Formula	Space group	measured	Functional	Remark	Result
tetragonal In3 Ti4 W1	#123	-	HSE06 hybrid DFT	-	near-Fermi-level density of states (DOS, window half-width ≈ 0.2 eV) 0.550 states/eV per atom
orthorhombic Ag1 V3	#65	-	vdW-DF-cx	-	near-Fermi-level density of states (DOS, window half-width ≈ 0.2 eV) 1.097 states/eV per atom; average v_F 2.766 10⁵ m/s
tetragonal Al1 Mo1 W2	#131	-	DFT (PBEsol)	-	near-Fermi-level density of states (DOS, window half-width ≈ 0.2 eV) 0.424 states/eV per atom; Voigt–Reuss–Hill shear modulus 144.5 GPa; VRH Young's modulus 365.6 GPa; elastic tensor component C11 517.6 GPa; elastic tensor component C12 123.7 GPa; elastic tensor component C13 137.6 GPa
orthorhombic ordered Sr0.5Ca0.5PtGa2	#38	-	WC	-	near-Fermi-level density of states (DOS, window half-width ≈ 0.2 eV) 0.433 states/eV per atom
tetragonal B2 Ba1 Cu2	#139	-	OFR2	-	near-Fermi-level density of states (DOS, window half-width ≈ 0.2 eV) 0.337 states/eV per atom
tetragonal Ge1 Hf2	#140	-	r2SCAN meta-GGA	-	near-Fermi-level density of states (DOS, window half-width ≈ 0.2 eV) 0.325 states/eV per atom
orthorhombic Ti (titanium)	#70	-	r2SCAN meta-GGA	-	near-Fermi-level density of states (DOS, window half-width ≈ 0.2 eV) 1.922 states/eV per atom; average v_F 2.379 10⁵ m/s
rhombohedral Cu2 Ni1 Sr1	#160	-	DFT (PBEsol)	-	near-Fermi-level density of states (DOS, window half-width ≈ 0.2 eV) 0.464 states/eV per atom; average v_F 5.320 10⁵ m/s; Voigt–Reuss–Hill shear modulus 31.03 GPa; VRH Young's modulus 80.96 GPa; elastic tensor component C11 169.6 GPa; elastic tensor component C12 61.01 GPa
CaHfIr	P4/nmm	-	r2SCAN meta-GGA	-	near-Fermi-level density of states (DOS, window half-width ≈ 0.2 eV) 1.021 states/eV per atom; unscreened plasma energy averaged over polarisation directions 3.098 eV; Drude ħω_p (ab-plane component) 3.508 eV; c-axis Drude plasma frequency 2.043 eV; ⟨ρλ⟩ (orientational average) 16.90 10⁻¹⁶ Ω m²; product of resistivity and electron mean free path in the ab plane 13.18 10⁻¹⁶ Ω m²
cubic Ge2 Zn1	#225	-	HSE06 hybrid DFT	doubtful: the k-mesh, or the interpolation on it, may be too coarse	near-Fermi-level density of states (DOS, window half-width ≈ 0.2 eV) 0.093 states/eV per atom
VPt3	Pm-3m	VPt3 (phase not stated): ordered moment 1 μB (for V, 1.7 K, atomically ordered)	optB88-vdW	-	near-Fermi-level density of states (DOS, window half-width ≈ 0.2 eV) 1.160 states/eV per atom; average v_F 2.506 10⁵ m/s; spin polarization around the Fermi energy 71.53 %; maximum atom-resolved spin moment 1.422 Bohr magnetons
tetragonal Pt2 Rh1	#139	-	HSE06 hybrid DFT	-	near-Fermi-level density of states (DOS, window half-width ≈ 0.2 eV) 1.305 states/eV per atom; average v_F 4.692 10⁵ m/s